Sc at the Σ7 (321)[-111] symmetric tilt grain boundary in bcc Mo (most stable site, one solute atom per 0.93 nm²) was studied in r2SCAN, where its shortest Sc-Mo distance from the solute equals 2.79 Å, its Bader charge of the Sc solute equals 1.45 e and its Voronoi volume of the Sc solute equals 19.6 Å³.